First-principles data

Sr2P (#166), (11-20) face, slab thickness = 6.7 Å by PBEsol => γ_surf 0.63 J m-2